Computed values

LaIrSi3 in I4mm, neutral native lanthanum interstitial (La_i), 25-atom cell, from the pure elements by GGA-PBEsol → formation enthalpy 5.98 eV
Y2GeSiO7 in Cm by GGA-PBE → lattice parameter a 6.981 Å, unit cell dimension b 9.151 Å, lattice constant c 4.894 Å, mass per unit volume 4.245 g/cm3, mean NN distance 1.795 Å, β angle of the conventional unit cell 102.2 deg
KAlGeO4 in P63 by revPBE+D3(BJ) → harmonic average of the effective mass of holes over crystal directions 2.316 m_0
ScInN2 in Pmmn by PET-OMat-S+D3(BJ) (machine-learned potential) → bulk modulus B0 181 GPa
PbFCl-type SrFBr, (100) slab, 6.3 Å film by r²SCAN → ionization potential (IP) 5.67 eV
GeSn3Si2N8 in Pm by PET-OMAD-S (machine-learned potential) → bulk modulus B0 147 GPa
niobium monophosphide (NbP) in I41md, neutral hydrogen interstitial (H_i), 36-atom cell, P-rich by PET-MAD-S 1.6+D3(BJ) (machine-learned potential) → formation enthalpy 0.01 eV
HfZrN2 in P-6m2, (11-20) slab, 4.8 Å film by MACE-MPA-0 (machine-learned potential) → surface energy σ 2.24 J/m²
cotunnite-type calcium dihydride in Pnma, lanthanum-on-calcium substitution (LaCa), 1 in 8 by HSEsol (remark: doubtful) → cell spin magnetic moment 0.500 Bohr magnetons, largest atomic spin magnetic moment 0.095 Bohr magnetons
orthorhombic magnesium silicon nitride, (100) slab, 10.6 Å film by PBE+D3 → ionization potential (IP) 4.86 eV
MgSnO2 in Pm, neutral magnesium vacancy defect (VMg) (site 2 of 3), 24-atom cell by HSE06@PBE → theoretical maximum gap around the Fermi energy 1.890 eV, theoretical HOMO-LUMO energy gap ΔEHL 1.890 eV
BaH2 in Pnma, (001) surface, 11.6 Å film by PBEsol+D3(BJ) → electron affinity (EA) 1.16 eV